r²SCAN+DMFT at 600 K, paramagnetic run on MnFe3N4 (I-42m), double counting: following, bands: r2scan, kelvin: 600 finished: charge gap of the paramagnetic DMFT solution = 0.0 eV
PBEsol+DMFT at 600 K with a fixed double counting, paramagnetic run on Ni₁₅S₃₂ (nickel sulfide) (R3̄, rhombohedral), double counting: fixed, kelvin: 600 finished: charge gap of the paramagnetic DMFT solution = 0.0 eV, DMFT mass enhancement = 1.80, linear specific-heat coefficient γ (DMFT, per f.u.) = 148.0 mJ/(mol K²), largest long-lived local moment along one axis in paramagnetic DMFT = 0.50 μB, largest DMFT instantaneous local moment m_inst along the spin quantisation axis = 1.14 μB
PBEsol+DMFT at 600 K with a fixed double counting, paramagnetic run on Heusler Co₂TiAl, double counting: fixed, bands: pbesol, kelvin: 600 finished: charge gap of the paramagnetic DMFT solution = 0.0 eV, DMFT mass enhancement = 1.65, linear specific-heat coefficient γ (DMFT, per f.u.) = 17.8 mJ/(mol K²), largest long-lived local moment along one axis in paramagnetic DMFT = 0.34 μB, largest DMFT instantaneous local moment m_inst along the spin quantisation axis = 1.58 μB
PBEsol+DMFT at 600 K with a fixed double counting, paramagnetic run on Lu₄Zr₂MnCo₉Si₂ (P3̄m1, trigonal), double counting: fixed, bands: pbesol, kelvin: 600 finished: charge gap of the paramagnetic DMFT solution = 0.0 eV, DMFT mass enhancement = 1.61, linear specific-heat coefficient γ (DMFT, per f.u.) = 70.0 mJ/(mol K²), DMFT local moment m_loc on long timescales = 1.48 μB, DMFT local moment μ_loc (instantaneous) = 2.49 μB